DFT results

BiInTa2O8 (P-1), holes in the valence band by r2SCAN + SOC (remark: The holes are so heavy that they may hop rather than move in bands, which the calculation assumes) => S at carrier concentration 1e+18 cm⁻³ and T = 600 K 792 μV K⁻¹, S at carrier concentration 1e+19 cm⁻³ and T = 600 K 594 μV K⁻¹, S at carrier concentration 1e+20 cm⁻³ and T = 600 K 395 μV K⁻¹, S at carrier concentration 1e+21 cm⁻³ and T = 600 K 195 μV K⁻¹